Compound; System; Method; Remark; Result
Mo(321): N2* → 2 N*; -; optB88-vdW//rev-vdW-DF2; not checked against measurements; ΔE_rxn (species adsorbed separately) -1.53 eV
bare alpha-Al2O3 (0001); "surface Al atom (bonded to 3 O, and to O of the adsorbate; 0.4 Å above the adsorbate-free surface's top heavy atom) beside intact adsorbed AlMe2(OiPr), adsorption density 0.73 nm⁻²"; r²SCAN ΔSCF on r²SCAN+rVV10 geometries; "its lab check passed, but had no case like this; at best metastable, as a reacted form is lower"; "aluminum 2p3/2 core-electron binding energy shift (ΔCEBE) from the same level in the substrate 0.19 eV; Al 2p3/2 CLS in the initial-state approximation, relative to the substrate peak -0.15 eV; final-state (screening) contribution to the Al 2p3/2 binding energy shift from the substrate line 0.34 eV"
fluorinated monoclinic ZrO2(001), with 7.5 bridging F per nm²; "surface O atom (bonded to 3 Zr; 1.8 Å below the surface's top heavy atom; one of 4 alike)"; r²SCAN ΔSCF on r²SCAN+rVV10 geometries; its lab check passed, but had no case like this; "oxygen 1s ionisation energy referred to the vacuum level and calibrated against one measured line 536.08 eV; oxygen 1s core-electron binding energy shift (ΔCEBE) from the same level in the substrate -0.04 eV; O 1s CLS in the initial-state approximation, relative to the substrate peak -0.24 eV; final-state (screening) contribution to the O 1s binding energy shift from the substrate line 0.20 eV"
interstitial O2 in amorphous In-Ga-O (In:Ga = 1:1); adjacent to a void, where the charge 0 state is a triplet O2 molecule with one O bound to In (2.44 Å) and one bound to no metal; HSE06 (relaxed in HSE06); "a learned potential made the glass; not checked against measurements, and a related check on crystals missed; one site in one model"; effective two-electron correlation energy (U_eff) 0.59 eV